{"formula": "water interstitial (H2O or 2 OH) in amorphous In-Ga-Zn oxide of atomic ratio In:Ga:Zn = 2:1:2", "case": "Fermi level at EC, referenced to water vapour", "xc": "HSE06 hybrid DFT", "remark": "a learned potential made the glass; not checked against measurements, and a related check on crystals missed; without dispersion", "standard deviation of the hydroxyl-pair formation energy over sites neighbouring voids, charge 0 [eV]": 0.32}
{"formula": "interstitial N2 in amorphous In-Zn-O (In:Zn = 1:5)", "case": "relative to N2 in the gas phase, for EF at the conduction band minimum", "xc": "HSE06 (relaxed in HSE06)", "remark": "a learned potential made the glass; not checked against measurements; without dispersion", "SD of E_f over sites next to voids (q = 0) [eV]": 0.49}
{"formula": "molecule of O2 occupying an interstice of a low-density amorphous InGaZnO4 network (mass density 4.75 g/cm³)", "case": "relative to O2 in the gas phase, for EF at the conduction band minimum", "xc": "HSE06 hybrid DFT", "remark": "a learned potential made the glass; not checked against measurements, and a related check on crystals missed; without dispersion", "SD of E_f over sites next to voids (q = 0) [eV]": 0.01, "SD of E_f over sites next to voids (q = -1) [eV]": 0.26, "SD of E_f over sites next to voids (q = -2) [eV]": 0.36}
{"formula": "water interstitial (H2O or 2 OH) in amorphous In-Ga-Zn oxide of atomic ratio In:Ga:Zn = 1:1:4", "case": "Fermi level at EC, referenced to water vapour", "xc": "DD-PBE0", "remark": "a learned potential made the glass; not checked against measurements, and a related check on crystals missed; without dispersion", "formation-energy standard deviation over sites beside voids, charge 0, non-dissociated molecule [eV]": 0.42}